Calculated properties

Compound  Symmetry  System  Method  Remark  Mean electron mass [electron masses]
hexagonal La2YAlO6  P-6m2, hexagonal  using the La2ScAlO6 cell parameters  DFT-PBE  doubtful  0.78
monoclinic scandium orthoaluminate (ScAlO3)  Cm, monoclinic  uniaxial [100] strain of -2.4%  DFT (r2SCAN)  doubtful  1.70
cubic Sn2ZrPbO6  Fm-3m, cubic  -  optB88-vdW  -  0.27
demicheleite-(Br) (bismuth thiobromide)  -  uniaxial [010] strain of +0.75%  r2SCAN+D3(BJ)  -  0.42
orthorhombic Ga6P5As  C222, orthorhombic  -  WC  doubtful  0.15
monoclinic NaAgLi2H8N4  C2, monoclinic  uniaxial [001] strain of +2.4%  vdW-DF2  -  0.56
RbBr2Cl  P4/mmm  -  DFT-PBEsol  -  0.26
trigonal Cu2InGaO4  P-3m1, trigonal  -  MS2  doubtful: the gap is so narrow that the bands may be inverted  0.47